Compound; Symmetry; Case; Theory; Remark; Result
BeCd2Te4Zn; R3m; -; PBE0+SOC; -; calculated band gap 2.22 eV
Mg2RuCd; Imm2; on the lattice of Mg2RuIn; DFT (PBEsol); -; "EPC constant λ 0.376; electron mean free path λ (300 K) 6.583 nm"
Cu2InGaW4O16; C2; -; r2SCAN meta-GGA; -; ΔEf -2.01 eV per atom
LiScSe4Zn2; I-42m; at 1 GPa; r2SCAN meta-GGA; -; "lowest ω_opt(Γ) (< 0 if imaginary) 68.47 cm-1; average high-frequency dielectric constant 5.703; directionally averaged long-wavelength refractive index 2.388; Δn (ne − no) 0.064"
Ba3Y; Fm-3m; -; DFT (PBEsol); -; "EPC constant λ 0.396; electron mean free path λ (300 K) 4.533 nm"
CdZnSSe; R3m; -4.5% uniaxial strain along [0001]; r2SCAN meta-GGA; -; average strain perpendicular to the loading direction 1.520 %
BaSrCuAs2; Cmc21; +3% shear strain between [001] and [010]; DFT (PBEsol); without LO-TO splitting; highest phonon wavenumber at q = 0 (without LO–TO splitting) 207 cm-1
CaGePdRuSi; C2221; -; rev-vdW-DF2; -; "density of states within about 0.4 eV of the Fermi energy 0.426 states/eV per atom; Hill shear modulus 60.54 GPa; polycrystalline Young's modulus (Hill) 152.9 GPa; frequency of the highest optical mode at Γ in the computed cell 356.6 cm-1; energy of mixing ΔE_mix (reference states: CaPdRuGe2 and CaPdRuSi2, both in space group I-4m2) -1.295 meV atom⁻¹; νH 0.263"